DFT results

1. GdEuO2 (R3m, rhombohedral): DFT-PBE (remark: without LO-TO splitting) maximum zone-center phonon frequency (no LO-TO splitting) 346 cm-1
2. Ge (I41/amd), neutral O interstitial, under +0.5% of biaxial strain in the (001) plane, 32-atom cell, from the pure elements: DFT-PBEsol ΔE_f -1.31 eV